DD-r2SCAN predicts that Tc on Si's site in diamond cubic Si [Fd-3m] (in its lowest form at each charge) has a V_rel (q = 0) of 1.2 Å3, a minimum dE_f/dε over defect orientations for biaxial tensile strain in the (001) plane, charge state 0 of -17 meV/%, a max. slope of formation energy vs. (001) biaxial tensile strain across orientational variants of the defect, charge 0 of 7 meV/%, a minimum ∂E_form/∂ε over orientations, uniaxial tension along [110] with lateral relaxation, charge state 0 of -8 meV/% and a highest slope of formation energy vs. tensile strain among defect orientations, uniaxial stress along [110], charge 0 of 3 meV/%.
DFT-r2SCAN predicts that Si-site Mg complexed with an O interstitial (Mg_Si–O_i) in β-Si3N4 (lowest-energy configuration for each charge state) (remark: not checked against measurements) has a relaxation volume ΔV_rel of the -2 charge state, Fermi energy at the valence band edge of 11.2 Å3, a defect relaxation volume in charge state -2 at EF = E_CBM of 6.6 Å3, a strain derivative of the defect formation energy, dE_f/dε, for biaxial tension in the (001) plane, q = -2, EF at the VBM of -169 meV/%, a lowest slope of formation energy vs. tensile strain among defect orientations, uniaxial stress along [100], charge -2, Fermi level at the valence band maximum of -133 meV/% and a formation energy change per unit tensile strain under [100] uniaxial stress, highest value over orientations, q = -2, EF at the valence band maximum of 30 meV/%.
DFT-HSE06 gives a vanadium interstitial in monoclinic HfO2 (at the global minimum of its migration energy profile) (remark: a rival form or path lies close; not checked against measurements) a relaxation volume ΔV_rel of the +2 charge state, Fermi energy at the valence band edge of 7.1 Å3 and a defect relaxation volume in charge state +2 at EF = E_CBM of 7.2 Å3.
DFT-HSE06 predicts that a Cr interstitial (Cr_i) in 3C-SiC (at the global minimum of its migration energy profile) (remark: not checked against measurements) has a relaxation volume ΔV_rel of the +1 charge state, Fermi energy at the valence band edge of 12.7 Å3 and a defect relaxation volume in charge state +1 at EF = E_CBM of 12.3 Å3.